Calculated properties

Compound, Symmetry, Method, Result
Ta6WRu5, Immm, r²SCAN, plasma frequency 4.01 eV; rms Fermi velocity 3.43 ×10⁵ m/s; resistivity times mean free path 11.5 ×10⁻¹⁶ Ω m²; lowest plasma frequency 3.52 eV; highest plasma frequency 4.51 eV; resistivity times mean free path along best axis 8.86 ×10⁻¹⁶ Ω m²
ordered Ba3AsI1.5Cl0.5, C2/m, r2SCAN+rVV10, plasma frequency 2.91 eV; rms Fermi velocity 5.75 ×10⁵ m/s; resistivity times mean free path 34.0 ×10⁻¹⁶ Ω m²; lowest plasma frequency 2.78 eV; highest plasma frequency 2.99 eV; resistivity times mean free path along best axis 32.7 ×10⁻¹⁶ Ω m²
Ca2Ni3CuSn4, P-4m2, r²SCAN, plasma frequency 4.85 eV; rms Fermi velocity 6.09 ×10⁵ m/s; resistivity times mean free path 13.4 ×10⁻¹⁶ Ω m²; lowest plasma frequency 4.04 eV; highest plasma frequency 5.20 eV; resistivity times mean free path along best axis 11.0 ×10⁻¹⁶ Ω m²
YCuAg, C2/m, r²SCAN, plasma frequency 4.25 eV; rms Fermi velocity 5.50 ×10⁵ m/s; resistivity times mean free path 15.7 ×10⁻¹⁶ Ω m²; lowest plasma frequency 3.34 eV; highest plasma frequency 4.85 eV; resistivity times mean free path along best axis 11.8 ×10⁻¹⁶ Ω m²
CaPd2Ga2, I4/mmm, r²SCAN, plasma frequency 5.01 eV; rms Fermi velocity 6.46 ×10⁵ m/s; resistivity times mean free path 13.8 ×10⁻¹⁶ Ω m²; lowest plasma frequency 4.84 eV; highest plasma frequency 5.35 eV; resistivity times mean free path along best axis 13.4 ×10⁻¹⁶ Ω m²
YPd15Sb4, P4/mmm, r²SCAN, plasma frequency 3.06 eV; rms Fermi velocity 3.33 ×10⁵ m/s; resistivity times mean free path 19.6 ×10⁻¹⁶ Ω m²; lowest plasma frequency 1.68 eV; highest plasma frequency 3.56 eV; resistivity times mean free path along best axis 14.7 ×10⁻¹⁶ Ω m²
Y3Ga5, Cmcm, r²SCAN, plasma frequency 3.11 eV; rms Fermi velocity 3.95 ×10⁵ m/s; resistivity times mean free path 21.9 ×10⁻¹⁶ Ω m²; lowest plasma frequency 2.47 eV; highest plasma frequency 3.48 eV; resistivity times mean free path along best axis 18.9 ×10⁻¹⁶ Ω m²
Hf4Nb2Sn3C3, C2/c, r²SCAN, plasma frequency 4.14 eV; rms Fermi velocity 5.48 ×10⁵ m/s; resistivity times mean free path 17.2 ×10⁻¹⁶ Ω m²; lowest plasma frequency 2.63 eV; highest plasma frequency 4.74 eV; resistivity times mean free path along best axis 13.7 ×10⁻¹⁶ Ω m²
Ti6TaCo5, Immm, r²SCAN, plasma frequency 2.80 eV; rms Fermi velocity 2.72 ×10⁵ m/s; resistivity times mean free path 18.5 ×10⁻¹⁶ Ω m²; lowest plasma frequency 2.56 eV; highest plasma frequency 2.93 eV; resistivity times mean free path along best axis 17.1 ×10⁻¹⁶ Ω m²
Y6SbP2Se3, C2/m, r²SCAN, plasma frequency 3.22 eV; rms Fermi velocity 5.61 ×10⁵ m/s; resistivity times mean free path 28.5 ×10⁻¹⁶ Ω m²; lowest plasma frequency 2.61 eV; highest plasma frequency 3.69 eV; resistivity times mean free path along best axis 22.6 ×10⁻¹⁶ Ω m²
Ta2BAs, P63/mmc, r²SCAN, plasma frequency 2.96 eV; rms Fermi velocity 4.87 ×10⁵ m/s; resistivity times mean free path 29.7 ×10⁻¹⁶ Ω m²; lowest plasma frequency 2.80 eV; highest plasma frequency 3.27 eV; resistivity times mean free path along best axis 29.6 ×10⁻¹⁶ Ω m²
La2Rh3GaGe4, P-4m2, r²SCAN, plasma frequency 4.19 eV; rms Fermi velocity 4.93 ×10⁵ m/s; resistivity times mean free path 14.6 ×10⁻¹⁶ Ω m²; lowest plasma frequency 2.53 eV; highest plasma frequency 4.80 eV; resistivity times mean free path along best axis 11.5 ×10⁻¹⁶ Ω m²
Heusler LuNi2Sn, Fm-3m, r²SCAN, plasma frequency 4.12 eV; rms Fermi velocity 4.20 ×10⁵ m/s; resistivity times mean free path 12.8 ×10⁻¹⁶ Ω m²
La8Ir5Pd, I-4, r²SCAN, plasma frequency 2.60 eV; rms Fermi velocity 3.93 ×10⁵ m/s; resistivity times mean free path 30.0 ×10⁻¹⁶ Ω m²; lowest plasma frequency 2.53 eV; highest plasma frequency 2.64 eV; resistivity times mean free path along best axis 29.5 ×10⁻¹⁶ Ω m²
WPd2Cu, R3m, r²SCAN, plasma frequency 5.97 eV; rms Fermi velocity 4.91 ×10⁵ m/s; resistivity times mean free path 8.57 ×10⁻¹⁶ Ω m²; lowest plasma frequency 4.71 eV; highest plasma frequency 6.51 eV; resistivity times mean free path along best axis 7.07 ×10⁻¹⁶ Ω m²
FeCoGaSi, F-43m, r²SCAN, plasma frequency 3.78 eV; rms Fermi velocity 5.41 ×10⁵ m/s; resistivity times mean free path 20.4 ×10⁻¹⁶ Ω m²
Sr2Rh2Cu15, R-3m, r²SCAN, plasma frequency 3.34 eV; rms Fermi velocity 3.48 ×10⁵ m/s; resistivity times mean free path 17.4 ×10⁻¹⁶ Ω m²; lowest plasma frequency 3.06 eV; highest plasma frequency 3.84 eV; resistivity times mean free path along best axis 13.8 ×10⁻¹⁶ Ω m²
Ba2AlSi, Amm2, r²SCAN, plasma frequency 1.66 eV; rms Fermi velocity 3.31 ×10⁵ m/s; resistivity times mean free path 64.2 ×10⁻¹⁶ Ω m²; lowest plasma frequency 0.70 eV; highest plasma frequency 2.15 eV; resistivity times mean free path along best axis 43.0 ×10⁻¹⁶ Ω m²
Sc3Au2In, P-3m1, r²SCAN, plasma frequency 2.85 eV; rms Fermi velocity 3.15 ×10⁵ m/s; resistivity times mean free path 20.8 ×10⁻¹⁶ Ω m²; lowest plasma frequency 2.44 eV; highest plasma frequency 3.04 eV; resistivity times mean free path along best axis 18.2 ×10⁻¹⁶ Ω m²
CaV2Ga4, I4/mmm, r²SCAN, plasma frequency 1.94 eV; rms Fermi velocity 3.64 ×10⁵ m/s; resistivity times mean free path 51.9 ×10⁻¹⁶ Ω m²; lowest plasma frequency 1.58 eV; highest plasma frequency 2.51 eV; resistivity times mean free path along best axis 31.5 ×10⁻¹⁶ Ω m²
W2NiIr, Pmm2, r²SCAN, plasma frequency 5.32 eV; rms Fermi velocity 5.01 ×10⁵ m/s; resistivity times mean free path 9.13 ×10⁻¹⁶ Ω m²; lowest plasma frequency 4.09 eV; highest plasma frequency 6.59 eV; resistivity times mean free path along best axis 6.39 ×10⁻¹⁶ Ω m²
Nb2Fe3Ru, P63/mmc, r²SCAN, plasma frequency 2.05 eV; rms Fermi velocity 1.54 ×10⁵ m/s; resistivity times mean free path 19.5 ×10⁻¹⁶ Ω m²; lowest plasma frequency 1.75 eV; highest plasma frequency 2.55 eV; resistivity times mean free path along best axis 12.9 ×10⁻¹⁶ Ω m²
FeRuAl2, P4/mmm, r²SCAN, plasma frequency 3.25 eV; rms Fermi velocity 3.48 ×10⁵ m/s; resistivity times mean free path 18.2 ×10⁻¹⁶ Ω m²; lowest plasma frequency 2.97 eV; highest plasma frequency 3.76 eV; resistivity times mean free path along best axis 12.6 ×10⁻¹⁶ Ω m²
PtAu2Sb6, P-31m, r2SCAN+rVV10, plasma frequency 4.23 eV; rms Fermi velocity 6.61 ×10⁵ m/s; resistivity times mean free path 19.7 ×10⁻¹⁶ Ω m²; lowest plasma frequency 4.02 eV; highest plasma frequency 4.34 eV; resistivity times mean free path along best axis 18.9 ×10⁻¹⁶ Ω m²